First-principles data

According to r2SCAN, Gd2Mo2C3 (C2/m) has a single-crystal elastic constant C44 of 95.8 GPa, a single-crystal elastic constant C55 of 105 GPa, a single-crystal elastic constant C66 of 106 GPa, a single-crystal elastic constant C15 of 19.2 GPa, a single-crystal elastic constant C25 of 3.5 GPa and a single-crystal elastic constant C35 of 48.1 GPa.